Calculated properties

HSE06 ΔSCF on r2SCAN+rVV10 geometries gives a C atom (in C8H13HfO; bonded to 3 H and C) of the adsorbed product of the step O-H* + Hf(MeCp)2Me(OMe) → O-Hf(MeCp)Me(OMe)* + MeCpH on low-cristobalite SiO2 (101) facet terminated by single silanols at 4.9/nm² (coverage 0.61 per nm²) (remark: its lab check passed, but had no case like this; the product may have lower forms) a core-level C 1s binding energy (from the vacuum level of the adsorbate-free surface, calibrated to one measured line) of 290.90 eV.
LAK on r2SCAN geometries predicts that an O atom (bonded to 2 In and 1 Ga at 1.85 to 2.20 Å) in amorphous InGaZnO4 generated with a cooling rate of 3 K/ps (defect-free, quenched sample 4) (remark: such values missed their lab check; a learned potential made the glass) has a quadrupole coupling C_Q of ¹⁷O of 4.94 MHz.
PBE0-D3(BJ)//ωB97X-D3(BJ) gives the gas-phase DEA pathway of In(NH2)3 with In(NH2)2⁻ as the ionic fragment and NH2 as the neutral fragment (remark: not checked against measurements) a thermochemical threshold energy at 0 K of 1.20 eV.
r2SCAN+rVV10//rev-vdW-DF2 gives cyclo[CH2CH2CH2CH2CH2](ads) on Ru(10-15) (remark: the same calculation in rev-vdW-DF2 missed its lab check) an adsorption energy (negative if bound) of -1.04 eV and a formation energy (against CH4(g) and H2(g)) of 2.88 eV.
PBEsol ΔSCF on r2SCAN+rVV10 geometries predicts that an O atom (in C4H8O; bonded to C, and to Si of the surface) of reacted butanal (inserted into a surface Si-Si bond) on silicon (100) surface in the 2×1 reconstruction with one chlorine atom bonded to each dimer atom (coverage 0.85 per nm²) (remark: other products may be lower) has a core-level O 1s binding energy (from the vacuum level of the adsorbate-free surface, calibrated to one measured line) of 537.19 eV.
LAK on r2SCAN geometries predicts that an O atom (bonded to 3 In and 1 Zn; 3.12 Å from the defect) at an O vacancy holding two H (charge +2; as one H on metal and a hydroxyl; the missing O was bonded to 4 In and 1 Zn; nearest metals Zn at 2.0 Å, In at 2.3 Å, In at 2.6 Å, In at 2.7 Å and In at 2.8 Å) in amorphous In-Zn-O with In:Zn = 5:1 (remark: such values missed their lab check; a learned potential made the glass) has a quadrupole coupling C_Q of ¹⁷O of 1.61 MHz.
r2SCAN gives heavily doped SiGe (F-43m) with 3.12% substitution of Si by B ([B] = 7.3×10²⁰ cm⁻³) (ordered alloy, periodic array of neutral dopants, at the undoped r2SCAN lattice, no spin-orbit coupling) (remark: not checked against measurements) a Fermi level below the valence band edge of 0.295 eV and a Fermi level below the conduction band edge of 1.055 eV.
PBEsol predicts that Mn substituting for Ge in zinc blende Ge0.5Si0.5 (ordered model, neutral, 3 unpaired electrons) (remark: rough, as its electronic state depends on the k-points) has a distance from Mn to Si (the 3 nearest Si) of 2.35 Å, a stretching force constant between Mn and Si (the 3 nearest Si) of 6.7 eV/Å², a distance from Mn to Si (the 4th nearest Si) of 2.37 Å and a stretching force constant between Mn and Si (the 4th nearest Si) of 7.3 eV/Å².
transition-state theory on optB88-vdW//r2SCAN+rVV10 predicts that the reaction Hf(NMe2)4 → HfC8H24N4(H)* (in which the surface's O-H bond parts, with what it took from the surface in brackets; Hf(NMe2)4 = tetrakis(dimethylamido)hafnium) at a full inhibitor layer of ethanethiol (bound by EtSH + OH* → C2H5S* + H2O; 3.3 per nm²), less one molecule per cell, on a-HfO2 (6.7 OH/nm²) (1.19 nm² cell, gas at 10 Pa) (remark: not checked against measurements; one patch of a glass that a learned potential made; the product can fall back, so it assumes a further step that takes 1 s; with estimated vibrations) has a log10 of the net rate per site in s⁻¹, ignoring competing reactions (150 °C) of 2.9, a log10 of the net rate per site in s⁻¹, ignoring competing reactions (250 °C) of -1.6 and a log10 of the net rate per site in s⁻¹, ignoring competing reactions (350 °C) of -4.7.
detailed balance with unit sticking on r2SCAN+rVV10//rev-vdW-DF2 gives cyclo[C(CHCH2)CHCHCHCHCH](ads) on Mo(110) (remark: the same calculation in rev-vdW-DF2 missed its lab check on binding energies) a log10 of the desorption rate constant in s⁻¹ (200 °C) of -28.6, a log10 of the desorption rate constant in s⁻¹ (300 °C) of -20.2 and a log10 of the desorption rate constant in s⁻¹ (400 °C) of -14.3.
LDA predicts that SnS-structured monolayer GeSe (at -2% strain along the zigzag axis with the other axis held, in a form with the polar displacement turned along the zigzag axis, on the polar form's lattice) (remark: not checked against measurements) has an energy relative to the polar form of 24.99 meV per 4-atom cell.
r2SCAN gives the C-H pair (C_N–H_i) in beta-Si3N4 (in its lowest form at each charge) (remark: the pair may not be bound; its two charges lie on unlike sites or axes; one charge would lose its carrier to a band; not checked against measurements) a transition level above valence band (+2/0) of -0.61 eV, a pressure coefficient of the transition level's height above the valence band (+2/0) of -1 meV/GPa and a pressure coefficient of the transition level's depth below the conduction band (+2/0) of 15 meV/GPa.
transition-state theory on r2SCAN+rVV10 with PBEsol's prefactor predicts that a single Cu adatom at a B step (with a triangular microfacet), with Ru in every second site of its edge, of Cu(111) (remark: this method missed its lab check on barriers; the added element's arrangement is assumed) has a rate per path of hopping along the step's foot (25 °C) of 78000 s⁻¹, a rate per path of hopping along the step's foot (100 °C) of 2.5e+06 s⁻¹, a rate per path of hopping along the step's foot (250 °C) of 1.3e+08 s⁻¹ and a rate per path of hopping along the step's foot (400 °C) of 1.2e+09 s⁻¹.
ωB97X-D3(BJ) predicts that gaseous InF2I⁻ (doublet, anion of: difluoroiodoindium) has a harmonic wavenumber (mode 1 of 6 in ascending order) of 82 cm-1, a harmonic wavenumber (mode 2 of 6 in ascending order) of 103 cm-1, a harmonic wavenumber (mode 3 of 6 in ascending order) of 149 cm-1, a harmonic wavenumber (mode 4 of 6 in ascending order) of 178 cm-1, a harmonic wavenumber (mode 5 of 6 in ascending order) of 488 cm-1 and a harmonic wavenumber (mode 6 of 6 in ascending order) of 493 cm-1.
r2SCAN+rVV10 gives one He atom in amorphous Al2O3 (at one cell's lowest site, centred 2.59 Å from the nearest atom of the undisturbed glass, closest contact He to O 2.63 Å, at rest) (remark: a learned potential made the glass) a harmonic wavenumber of the guest with the glass held still (highest mode) of 260 cm-1, a harmonic wavenumber of the guest with the glass held still (2nd highest mode) of 220 cm-1 and a harmonic wavenumber of the guest with the glass held still (3rd highest mode) of 190 cm-1.
RPBE//r2SCAN+rVV10 predicts that the etch step SF6(g) → F (on 1 Zr) + F (on 2 Zr) + SF4 (on 1 Zr), where the SF4 is held only through its F, with no bond from its S to the surface (SF6 breaking its S-F bond) on pristine monoclinic ZrO2(-111) (1.33 nm² cell) (remark: not checked against measurements; the path was followed in a higher electronic state) has a reaction energy (from the separated reactants to the product) of 0.71 eV.
r2SCAN gives the Frank partial of vacancy type in BP (space group F-43m) (Burgers vector 1/3⟨111⟩, line along ⟨110⟩, fault plane (111), core structure: 5/7 ring, with every atom fourfold, dipole array with cores 13 Å apart) (remark: not checked against measurements; the cell has little or no gap, so it may not be converged) a smallest bond angle (at the B core) of 86 degrees and a largest bond angle (at the B core) of 136 degrees.
RPBE//rev-vdW-DF2 predicts that the reaction Ni(dmap)* + H* → Ni* + Hdmap* on Al/Ni-terminated NiAl(110) (Hdmap: 1-dimethylamino-2-propanol, dmap: 1-dimethylamino-2-propoxide) (remark: this method puts whole depositions too far uphill) has a reaction energy (each species adsorbed separately) of 0.89 eV.
RPBE//r2SCAN+rVV10 predicts that a full inhibitor layer of 1-hexyne (bound by BuCCH → C6H9* + ½ H2) on bare TiN(100) slab (1.78 nm² cell, 5.6 molecules per nm²) (remark: r2SCAN+rVV10 missed its lab check on layers' densities and losses; its electronic state is in doubt; the full layer is unfavourable at 200 °C and 100 Pa) has a mean reaction energy per molecule of 0.49 eV and a reaction energy of putting back the most weakly held molecule of 1.19 eV.
scalar-relativistic r2SCAN gives the Mn–Xe pair (neutral atoms, isolated) (lowest electronic state found) a highest occupied orbital energy (1.3 Å apart) of -4.34 eV, a highest occupied orbital energy (1.4 Å apart) of -3.54 eV, a highest occupied orbital energy (1.5 Å apart) of -3.03 eV, a highest occupied orbital energy (1.6 Å apart) of -2.69 eV, a highest occupied orbital energy (1.8 Å apart) of -3.24 eV and a highest occupied orbital energy (2 Å apart) of -3.54 eV.
HISS predicts that Sb on Ge's site next to a vacancy of Ge in diamond-cubic Ge (space group Fd-3m) (net spin 1 μB at charge 0 and 2 μB at charge -1) (remark: the spin is unsure; the carrier changes its orbital on the way; from an extrapolated curve; such barriers missed their lab check, and real ones can be far lower) has a classical capture barrier from the configuration-coordinate curves (electron capture at charge 0) of 1.42 eV and a classical capture barrier from the configuration-coordinate curves (hole capture at charge -1) of 0.09 eV.
r2SCAN on HSE06 geometries gives interstitial Ti in 4H-SiC (space group P63mc) (4H polytype, charge +2, spin 1, about C3v symmetry, nucleus: C with 4 Si at 1.88 to 1.89 Å, 4.81 Å from the atom with the most spin, mean of 6 alike) a net spin on the atom (in its Voronoi cell) of 0.005 electrons.
ωB97M-V//ωB97X-D3(BJ) gives anion dissociation (HfCl3(NiPr2)⁻ → HfCl2(NiPr2) + Cl⁻, gas phase) (remark: not checked against measurements) a dissociation energy at 0 K of 2.44 eV.